Zr5C2N3 (C2/m, monoclinic), uniaxially strained by +0.75% along [100] by PBEsol → volume 12.2 Å³ per atom